Computed values

With r2SCAN+rVV10, we obtain for Cs2Tl3InI6 (space group C2/m) a Cs 5p orbital occupancy per atom of 6.0, a band center ε_5p − E_VBM of occupied Cs states of -7.93 eV, a Tl 6s orbital occupancy per atom of 2.0, a band center ε_6s − E_VBM of occupied Tl states of -4.24 eV, a Tl 6p orbital occupancy per atom of 0.9 and an In 5s orbital occupancy per atom of 2.0.
With r²SCAN, we obtain for Sc3RhIn3Si2 (space group P-62m) an In 5p orbital occupancy per atom of 2.3, a band center ε_5p − E_F of occupied In states of -3.90 eV, a Si 3p orbital occupancy per atom of 3.2 and a band center ε_3p − E_F of occupied Si states of -3.36 eV.